[PBEsol on HSE06 geometries] AlN, magnesium–vacancy defect pair (Mg_{Al}–V_{Al}), charge -1, spin 3/2, about Cs symmetry, nucleus: Al with 4 N at 1.83 to 1.90 Å, 3.88 Å from the atom with the most spin, mean of 2 alike: ²⁷Al quadrupolar coupling constant = -6.49 MHz, Voronoi spin population of the atom = 0.004 electrons
[PBEsol on HSE06 geometries] α-Al2O3, carbon–magnesium defect pair (C_{O}–Mg_{Al}), charge -1, spin 1, about C1 symmetry, nucleus: Al with 5 O at 1.85 to 1.99 Å and 1 C at 2.07 Å, 2.07 Å from the atom with the most spin: ²⁷Al quadrupolar coupling constant = -3.93 MHz, Voronoi spin population of the atom = 0.061 electrons